PBEsol run on InB2P2As [I-4m2], neutral B-on-P antisite, 30-atom cell, from the pure elements finished: E_form = 0.7 eV
r2SCAN+rVV10 run on trigonal ordered ZnS0.5Se0.5 [P3m1], V_S^{×} center (site 1 of 3), 48-atom simulation cell, with respect to the elemental phases finished: E_form = 4.1 eV
PBE+D3(BJ) run on trigonal ordered Mo0.5W0.5S1.5Se0.5 [P3m1], Se_Mo^{×} center (next to 6 S), 36-atom simulation cell, with respect to the elemental phases finished: E_form = 5.9 eV
PBEsol run on orthorhombic In2GaAsSb2 [Pmn21], In_Ga^{×} center, 24-atom simulation cell, with respect to the elemental phases (remark: doubtful) finished: E_form = 0.2 eV
PBE+D3(BJ) run on trigonal TiMoS3Te [P3m1], V_S^{×} center (site 1 of 3), 24-atom simulation cell, with respect to the elemental phases finished: E_form = 1.8 eV
r2SCAN+rVV10 run on CsFeS2 [Imm2], neutral O interstitial, 32-atom cell, from the pure elements (remark: doubtful: it includes the strain energy of another functional's geometry) finished: E_form = -0.7 eV
vdW-DF run on Ga4TeSe3 [P3m1], neutral Ga vacancy (site 1 of 4), 32-atom cell, from the pure elements (remark: doubtful: it includes the strain energy of another functional's geometry) finished: E_form = 2.3 eV
r2SCAN run on orthorhombic ordered AlTa0.25Nb0.75O4 [Immm], Nb_Al^{×} center (site 2 of 2), 24-atom simulation cell, with respect to the elemental phases (remark: doubtful) finished: E_form = 1.6 eV
LDA run on In3GaSe2S2 [R3m], neutral In vacancy (next to 1 Ga and 3 S), 32-atom cell, from the pure elements (remark: doubtful: it includes the strain energy of another functional's geometry) finished: E_form = 3.5 eV
WC run on GaAl2PAs2 [P3m1], neutral Al-on-P antisite, 24-atom cell, from the pure elements (remark: doubtful: it includes the strain energy of another functional's geometry) finished: E_form = 3.7 eV
TPSS run on triclinic GeSi2 [P-1], V_Si^{×} center (site 3 of 4), in the germanium-rich limit, using a cell of 24 atoms (remark: doubtful: it includes the strain energy of another functional's geometry) finished: E_form = 2.3 eV
PBEsol run on tetragonal Na3In intermetallic [I4/mmm], N_i^{×} center, in the sodium-rich limit, using a cell of 32 atoms (remark: doubtful) finished: E_form = 0.5 eV
PET-OMat-S (machine-learned potential) run on scheelite HfGeO4, V_Ge^{×} center, 24-atom simulation cell, with respect to the elemental phases finished: E_form = 10.4 eV
WC run on monoclinic Si2GeN4 [P21/m], V_N^{×} center (site 4 of 4), 28-atom simulation cell, with respect to the elemental phases (remark: doubtful: it includes the strain energy of another functional's geometry) finished: E_form = 5.1 eV
PBEsol run on orthorhombic ordered Sn0.5Ge0.5O2 [Cmmm], V_O^{×} center (next to 1 Ge and 2 Sn), 24-atom simulation cell, with respect to the elemental phases finished: E_form = 3.9 eV
PBE+rVV10L run on trigonal AgCuAl intermetallic [P3m1], V_Cu^{×} center, 27-atom simulation cell, with respect to the elemental phases (remark: doubtful: it includes the strain energy of another functional's geometry) finished: E_form = 0.8 eV
PBEsol run on monoclinic lanthanum yttrium tantalum oxide LaYTa2O8 [C2], V_O^{×} center (site 1 of 4), 24-atom simulation cell, with respect to the elemental phases finished: E_form = 6.1 eV
r2SCAN+D3(BJ)+SOC run on TaNbC [C2/m], neutral Nb vacancy, under +1.5% of biaxial strain in the (11-20) plane, 24-atom cell, from the pure elements (remark: doubtful: it includes the strain energy of another functional's geometry) finished: E_form = 5.3 eV
r2SCAN run on tetragonal KBa4Sb3O [I4/mcm], O_i^{×} center, 36-atom simulation cell, with respect to the elemental phases finished: E_form = -2.3 eV
RPBE run on CuP2 [P21/c], neutral P vacancy (5-fold site), 24-atom cell, P-rich (remark: doubtful: it includes the strain energy of another functional's geometry) finished: E_form = 1.7 eV
MACE-MPA-0 (machine-learned potential) run on trigonal GaAlNP [P3m1], Cu_i^{×} center, 36-atom simulation cell, with respect to the elemental phases finished: E_form = 1.8 eV
PBE run on orthorhombic RuCuAl intermetallic [Fmmm], V_Cu^{×} center, 24-atom simulation cell, with respect to the elemental phases finished: E_form = 0.6 eV
PBE run on tetragonal ordered Si0.5Ge0.25Sn0.25 [P-4m2], Si_Ge^{×} center, 32-atom simulation cell, with respect to the elemental phases finished: E_form = 0.0 eV
PET-OMat-S (machine-learned potential) run on monoclinic titanium niobium tantalum carbide TiNb2TaC4 [P2/m], Ti_Ta^{×} center, 32-atom simulation cell, with respect to the elemental phases finished: E_form = -0.5 eV